C2H7As (Cmc21, #36) by r2SCAN+D4 -> cell volume per atom 11 Å3/atom